Computed values

We ran HSE06 hybrid DFT on the point defect Ag_Pt (next to 1 Al, 7 Pt and 4 Zn) in Pt5Zn2Al in Pbam, orthorhombic (1/20 substitution) and found that its energy of substitution is 0.66 eV.

When the point defect S_O (site 1 of 2) in ScGe2TaO8 in I-4m2, tetragonal (1/32 substitution) is calculated with r2SCAN meta-GGA, the energy of substitution is 4.41 eV.

We ran MACE-MPA-0 (machine-learned potential) on the point defect Rb_Sr in Sr2ZrTiO6 in C2/m, monoclinic (1/6 substitution) and found that its energy of substitution is 4.03 eV.

When the point defect Cd_In in AgInSn in F-43m, cubic (1/8 substitution) is calculated with PET-OMAD-S (machine-learned potential), the energy of substitution is -0.02 eV.

We ran MS-PBEl on vanadium replacing titanium (3-fold site) in Ti2CoAl in Cm, monoclinic (1/18 substitution) (remark: doubtful: it includes the strain energy of another functional's geometry) and found that its energy of substitution is 0.10 eV.

We ran DFT-LDA on the point defect Ga_B (9-fold site) in V2MoB4 in Immm, orthorhombic (1/20 substitution) (remark: doubtful: it includes the strain energy of another functional's geometry) and found that its energy of substitution is 3.24 eV.

We ran r²SCAN+rVV10+SOC on the point defect Sb_Ge in Cd2GeAs4 in Pnma, orthorhombic (1/4 substitution) (remark: doubtful: it includes the strain energy of another functional's geometry) and found that its energy of substitution is 0.93 eV.

When the point defect Au_Ti in B2 TiCo in Pm-3m, cubic (1/16 substitution) is calculated with PET-OMat-S (machine-learned potential), the energy of substitution is 0.26 eV.

When the point defect Zn_Co in Zr6CoSi2 in P31m, trigonal (1/6 substitution) is calculated with SevenNet-l3i5 (machine-learned potential), the energy of substitution is 0.93 eV.

When Zn substituting for B (site 2 of 2) in boron disulfide in P2_1/c, No. 14 (1 in 8) is calculated with HSE06+D3(BJ) (remark: doubtful: it includes the strain energy of another functional's geometry), the energy of substitution is 1.41 eV.

We ran r²SCAN+rVV10 on As substituting for S in Ag2In2STe3 in C2 (1 in 4) and found that its energy of substitution is 1.57 eV.

We ran DFT (PBEsol) on the point defect O_N (site 2 of 4) in Sc5GaN6 in Pmmm, orthorhombic (1/24 substitution) and found that its energy of substitution is -3.12 eV.